First-principles data

gaseous RuH(PF3)4⁻, singlet, anion of: hydridotetrakis(trifluorophosphine)ruthenium by ωB97X-D3(BJ) -> largest P–Ru–P bond angle 118 deg